Computed values

According to DFT-PBEsol, Ag3Pt4 in No. 146 has a calculated VBM–CBM gap of 0.00 eV.
According to DFT-PBEsol, CrBiO3 in Pm-3m (remark: not the ground state) has a formation energy per atom of -1.48 eV per atom.